DFT results

| Crystal | Symmetry | Method | Formation energy [eV/atom] |
|---|---|---|---|
| InGaSe₃ | Cc, no. 9 | HSE06 hybrid DFT | -0.67 |